With DFT-r2SCAN, we obtain for Au₂MgO₄ (I4₁/a) an energy above the convex hull of 0.0 meV per atom, a cohesive energy of 3.81 eV atom⁻¹, a theoretical density of 9.66 g cm⁻³ and a formation energy per atom including spin-orbit coupling of -0.996 eV atom⁻¹.
With r2SCAN+U, we obtain for WMnCa₂O₆ (R3) a heat capacity per unit mass at constant volume and 298 K of 0.474 J/g·K.